DFT results

C_O defect near the interface between amorphous HfO2 and the amorphous In2O3 beneath it, a-In2O3 side of interface 1, d = 6.4 Å / HISS (remark: one site in one model; a metastable level in HSE06; includes a wider rearrangement of the stack; an unsure charge correction; the same calculation in HSE06 missed its lab check) / E_t − E_v (+5/+4), a-In2O3: 1.66 eV